1. MgGa2Se4 (Cmcm): SevenNet-0 (machine-learned potential) (remark: without LO-TO splitting) highest phonon wavenumber at q = 0 (without LO–TO splitting) 238 cm^-1
2. InGaTe₂ (P3m1), +2.4% (0001) biaxial strain: rVV10 (remark: without LO-TO splitting) highest phonon wavenumber at q = 0 (without LO–TO splitting) 220 cm^-1
3. CsRb₃Fe₂O₄ (Amm2): SevenNet-l3i5 (machine-learned potential) (remark: without LO-TO splitting) highest phonon wavenumber at q = 0 (without LO–TO splitting) 614 cm^-1
4. LaZr₃ (Pmm2): PBEsol (remark: without LO-TO splitting) highest phonon wavenumber at q = 0 (without LO–TO splitting) 154 cm^-1
5. Ta3Sb2 (R-3m): HSE06 (remark: without LO-TO splitting) highest phonon wavenumber at q = 0 (without LO–TO splitting) 212 cm^-1
6. Fe₇Al₂ (P3̄m1), +2.4% (0001) biaxial strain: MACE-MPA-0 (machine-learned potential) (remark: without LO-TO splitting) highest phonon wavenumber at q = 0 (without LO–TO splitting) 327 cm^-1
7. CuCdAlS₃ (Cm): MACE-MPA-0 (machine-learned potential) (remark: without LO-TO splitting) highest phonon wavenumber at q = 0 (without LO–TO splitting) 432 cm^-1
8. L12 ZrRh₃ (Pm3̄m), +3.6% (111) biaxial strain: LDA (remark: without LO-TO splitting) highest phonon wavenumber at q = 0 (without LO–TO splitting) 214 cm^-1
9. YInGa₂N₄ (P3m1): PBEsol (remark: without LO-TO splitting) highest phonon wavenumber at q = 0 (without LO–TO splitting) 660 cm^-1
10. Al₂Te₅ (Cc), same cell size and shape as In₂Te₅: rVV10 (remark: without LO-TO splitting) highest phonon wavenumber at q = 0 (without LO–TO splitting) 348 cm^-1
11. NiPd₃In₂ (P3̄m1): PET-OMat-S (machine-learned potential) (remark: without LO-TO splitting) highest phonon wavenumber at q = 0 (without LO–TO splitting) 186 cm^-1
12. Au3Zn2Al (Cmmm), at 5 GPa: PBEsol (remark: without LO-TO splitting) highest phonon wavenumber at q = 0 (without LO–TO splitting) 274 cm^-1
13. AuCu₃Li₄ (P4/mmm): r2SCAN (remark: without LO-TO splitting) highest phonon wavenumber at q = 0 (without LO–TO splitting) 467 cm^-1
14. CaMnF₆ (R3̄), -3% uniaxial strain parallel to [0001]: HISS (remark: without LO-TO splitting) highest phonon wavenumber at q = 0 (without LO–TO splitting) 680 cm^-1
15. Sb₃Ga₂As₅ (R3m): PBEsol (remark: without LO-TO splitting) highest phonon wavenumber at q = 0 (without LO–TO splitting) 273 cm^-1
16. Pb₂Sn₂S₃Se (R3̄m), -4.5% uniaxial strain parallel to [0001]: LDA (remark: without LO-TO splitting) highest phonon wavenumber at q = 0 (without LO–TO splitting) 236 cm^-1